First-principles data

Q: What does PET-OMat-S (machine-learned potential) give for a neutral S vacancy in MnS [Cmc21] (32-atom cell, S-rich)?
A: The ΔEf is 3.92 eV.

Task: estimate the DFT (PBE) result for a neutral Te interstitial in Bi2O2Te [I4/mmm] (25-atom cell, from the pure elements).
Answer: ΔEf 3.24 eV

Q: What does DFT (PBEsol) give for neutral antisite Ga on the As sublattice (Ga_As) (next to 1 Al and 3 Ga) in monoclinic Ga2AlAs3 [Cm] (30-atom host supercell, chemical potentials taken from the elemental phases) (remark: doubtful)?
A: The ΔEf is 2.17 eV.

Task: estimate the DFT (r2SCAN) result for neutral interstitial O (O_i) in rhombohedral TiBr3 [R-3] (Ti-rich case, periodic cell with 32 atoms) (remark: doubtful: it includes the strain energy of another functional's geometry).
Answer: ΔEf -2.08 eV

Q: What does SevenNet-0 (machine-learned potential) give for a neutral Zr vacancy (V_Zr) (site 1 of 2) in orthorhombic ordered Hf0.25Zr0.75O2 [Pmm2] (24-atom host supercell, chemical potentials taken from the elemental phases)?
A: The ΔEf is 15.21 eV.

Q: What does DFT (PBEsol) give for a neutral Si vacancy (V_Si) in monoclinic ordered Ge0.75Si0.25O2 [C2/m] (48-atom host supercell, chemical potentials taken from the elemental phases)?
A: The ΔEf is 14.88 eV.

Task: estimate the DFT (r2SCAN) result for neutral antisite N on the C sublattice (N_C) in rhombohedral TiHfCN [R-3m] (32-atom host supercell, chemical potentials taken from the elemental phases) (remark: doubtful: it includes the strain energy of another functional's geometry).
Answer: ΔEf -1.88 eV

Q: What does rev-vdW-DF2 give for a neutral vanadium vacancy (Vac_V) in trigonal CV2 [P-3m1] (V-rich case, periodic cell with 27 atoms) (remark: doubtful: it includes the strain energy of another functional's geometry)?
A: The ΔEf is 4.49 eV.

Task: estimate the DFT (PBEsol) result for neutral interstitial Cu (Cu_i) in rhombohedral SnC [R3m] (C-rich case, periodic cell with 32 atoms).
Answer: ΔEf 2.33 eV

Task: estimate the r²SCAN+D3(BJ) result for a neutral Al vacancy (V_Al) (site 1 of 4) in monoclinic InGaAl4N6 [Cm] (24-atom host supercell, chemical potentials taken from the elemental phases) (remark: doubtful: it includes the strain energy of another functional's geometry).
Answer: ΔEf 9.72 eV

Q: What does DFT (PBE) give for a neutral Mo vacancy in HfZrMo4 [F-43m] (24-atom cell, from the pure elements) (remark: doubtful: it includes the strain energy of another functional's geometry)?
A: The ΔEf is 2.85 eV.

Task: estimate the revPBE result for a neutral Al vacancy (V_Al) in tetragonal AlCu [P4/mmm] (Cu-rich case, periodic cell with 32 atoms) (remark: doubtful: it includes the strain energy of another functional's geometry).
Answer: ΔEf 0.13 eV

Task: estimate the DFT (LDA) result for a neutral N vacancy (V_N) in rhombohedral Nb2CN [R-3m] (28-atom host supercell, chemical potentials taken from the elemental phases).
Answer: ΔEf 1.83 eV

Q: What does PET-OMat-S (machine-learned potential) give for a neutral native B interstitial (B_i) in AlB2-type ZrB2 (Zr-rich case, periodic cell with 24 atoms)?
A: The ΔEf is 7.13 eV.

Q: What does DFT (PBE) give for a neutral W vacancy (V_W) in C15 ZrW2 (W-rich case, periodic cell with 24 atoms)?
A: The ΔEf is 4.09 eV.

Task: estimate the PET-OMat-S (machine-learned potential) result for a neutral Te vacancy (next to 3 Bi) in a sheet of MnBi2Te4 (28-atom cell, from the pure elements).
Answer: ΔEf 1.35 eV